Within DFT (r2SCAN), orthorhombic YRu₂B₂ (111) (Fddd, no. 70) is found to have a surface energy of 1.96 J/m2.
Within DFT (r2SCAN), orthorhombic Pd₅In₂Al (100) (Pbam, no. 55) (slab: large) is found to have an adsorption energy of H by r2SCAN of -0.28 eV, an adsorption energy of S by r2SCAN of -1.22 eV and an adsorption energy of H less that of S by r2SCAN of 0.94 eV.
triclinic Li₄GaAl₃Te₄Se₄ (P1, no. 1) was studied in HSE06+D3, where its net moment equals 0.00 μB/atom.
Within DFT (r2SCAN), monoclinic ZnSi₄N₄ (P2₁/c, no. 14) is found to have a density of 3.13 g/cm³, an energy above competing phases of 261 meV/atom and a cohesive energy of 5.10 eV/atom.
Within DFT (r2SCAN), cubic Dy₂Ti₂O₇ (Fd3̄m, no. 227) is found to have an energy of formation of -3.67 eV/atom.
monoclinic MgAl₂Si₁₀O₂₄ (Cm, no. 8) was studied in DFT (r2SCAN), where its shear modulus equals 18 GPa and its Young's modulus equals 48 GPa.
Within r2SCAN+rVV10, monoclinic Ra₅N₃ (C2/m, no. 12) is found to have a computed band gap of 0.00 eV.
Within r2SCAN+rVV10, rhombohedral Al₇Cr₃Te₁₄ (R3̄, no. 148) is found to have an exfoliation energy of 15.0 meV/Å².
Within a learned potential, on a structure that the potential relaxed and DFT didn't, rhombohedral K₂La₂Se₃ (R3̄m, no. 166) is found to have a volume by a learned potential, on a structure that it relaxed and DFT didn't of 35.09 Å³ per atom, a formation energy by a learned potential, on a structure that it relaxed and DFT didn't of -1.787 eV per atom and an energy above rivals by a learned potential, on a structure that it relaxed and DFT didn't of 34 meV per atom.
Within DD-r2SCANH with spin-orbit coupling, tetragonal CuZnSiP₅ (I4̄, no. 82) is found to have an excess of the least direct gap over the band gap by DD-r2SCANH of 0.03 eV.
Within DFT (r2SCAN), LaY3N4 (Pmn21) is found to have a density of 5.24 g/cm³, an energy above competing phases of 123 meV/atom and a cohesive energy of 6.16 eV/atom.
tetragonal Mn₂Ir₂Au₂Al (I4/mmm, no. 139) was studied in DFT (r2SCAN), where its largest atomic moment equals 3.92 μB, its magnetisation equals 0.00 T, its size of the spin polarisation at Fermi level equals 0.00 % and its lead of parallel spins over the best other order equals -130.8 meV per magnetic atom.
cubic Mn₃In₃TiSbO₁₂ (P2₁3, no. 198) was studied in r2SCAN+U, where its energy of the cheapest swap of two unlike atoms equals -0.09 eV.
hexagonal Ca₂MgTe₃ (213̄0) (P6₃/mmc, no. 194) was studied in r2SCAN+rVV10, where its surface energy equals 0.66 J/m2.
Within DFT (r2SCAN), monoclinic CsCu₂PaSe₄ (C2/m, no. 12) is found to have a shear modulus of 15 GPa and a Young's modulus of 38 GPa.
Within hybrid DFT (HSE06), hexagonal WB₂S₄ (P6̄m2, no. 187) is found to have a computed least direct gap of 2.75 eV and a computed band gap with spin-orbit coupling of 2.12 eV.